First-principles data

transition-state theory on r2SCAN+rVV10 run on a-HfO2 with 6.7 F/nm², (cyclopentadienyl)tris(dimethylamido)hafnium adsorbed, simulation cell cross-section 1.19 nm² (remark: not checked against measurements; one patch of a glass that a learned potential made; the slab has a lower form) finished: kB T² d ln k_des/dT for molecular desorption at 250 °C = 2.20 eV, log10 A (s⁻¹), molecular desorption, 250 °C = 23.1, log10 of the rate coefficient for molecular desorption in s⁻¹ at 150 °C = -3.1, log10 of the rate coefficient for molecular desorption in s⁻¹ at 250 °C = 1.9, log10 of the rate coefficient for molecular desorption in s⁻¹ at 350 °C = 5.3, log10 of the rate coefficient for molecular desorption in s⁻¹ at 450 °C = 7.7
transition-state theory on optB88-vdW//r2SCAN+rVV10 run on bare W(110), tetrakis(dimethylamido)hafnium adsorbed on a full inhibitor layer of imidazole (bound by imidazole → C3H3N2* + ½ H2; 6.1 per nm²), less one molecule per cell,, 1.48 nm² cell (remark: not checked against measurements; the inhibitors move aside, over an unknown barrier; with estimated vibrations) finished: kB T² d ln k_des/dT for molecular desorption at 250 °C = 1.17 eV, log10 of the rate coefficient for molecular desorption in s⁻¹ at 150 °C = 5.2, log10 of the rate coefficient for molecular desorption in s⁻¹ at 250 °C = 7.9, log10 of the rate coefficient for molecular desorption in s⁻¹ at 350 °C = 9.6
transition-state theory on r2SCAN+rVV10 run on Ru(0001) (clean surface), bis(ethylcyclopentadienyl)ruthenium adsorbed on a full inhibitor layer of FC6H4NH2 (bound by FC6H4NH2 → C6H5NF* + ½ H2; 2.5 per nm²), simulation cell cross-section 1.57 nm² (remark: not checked against measurements; with estimated vibrations) finished: kB T² d ln k_des/dT for molecular desorption at 250 °C = 0.77 eV, log10 A (s⁻¹), molecular desorption, 250 °C = 18.2, log10 of the rate coefficient for molecular desorption in s⁻¹ at 150 °C = 9.0, log10 of the rate coefficient for molecular desorption in s⁻¹ at 250 °C = 10.8, log10 of the rate coefficient for molecular desorption in s⁻¹ at 350 °C = 12.0
transition-state theory on optB88-vdW//r2SCAN+rVV10 run on TiN (100), bare, tricarbonyl(trimethylenemethane)ruthenium adsorbed on a full inhibitor layer of 1,3-diisopropylimidazol-2-ylidene (bound by IiPr → C9H15N2* + ½ H2; 1.7 per nm²), simulation cell cross-section 1.78 nm² (remark: not checked against measurements; its electronic state is in doubt; with estimated vibrations) finished: kB T² d ln k_des/dT for molecular desorption at 250 °C = 0.99 eV, log10 of the rate coefficient for molecular desorption in s⁻¹ at 150 °C = 7.6, log10 of the rate coefficient for molecular desorption in s⁻¹ at 250 °C = 9.8, log10 of the rate coefficient for molecular desorption in s⁻¹ at 350 °C = 11.4
transition-state theory on HSE06-D3(BJ)//r2SCAN+rVV10 run on amorphous SiO2 with 4.1 OH/nm², bis(hexafluoroacetylacetonato)copper adsorbed on a full inhibitor layer of (dimethylamino)trimethylsilane (bound by SiMe3(NMe2) + H* → SiC3H9* + C2H7N; 2.8 per nm²), simulation cell cross-section 1.45 nm² (remark: not checked against measurements; crowded by its periodic images; one patch of a glass that a learned potential made; the slab has a lower form; with estimated vibrations) finished: kB T² d ln k_des/dT for molecular desorption at 250 °C = 0.63 eV, log10 of the rate coefficient for molecular desorption in s⁻¹ at 150 °C = 10.9, log10 of the rate coefficient for molecular desorption in s⁻¹ at 250 °C = 12.4
transition-state theory on r2SCAN+rVV10 run on Cu(111) (clean surface), bis(cyclopentadienyl)dimethylhafnium adsorbed on a full inhibitor layer of 3-hexyne (bound by hexyne → C6H9* + ½ H2; 2.7 per nm²), less one molecule per cell,, simulation cell cross-section 1.48 nm² (remark: not checked against measurements; with estimated vibrations) finished: kB T² d ln k_des/dT for molecular desorption at 250 °C = 0.88 eV, log10 A (s⁻¹), molecular desorption, 250 °C = 17.8, log10 of the rate coefficient for molecular desorption in s⁻¹ at 150 °C = 7.3, log10 of the rate coefficient for molecular desorption in s⁻¹ at 250 °C = 9.3, log10 of the rate coefficient for molecular desorption in s⁻¹ at 350 °C = 10.7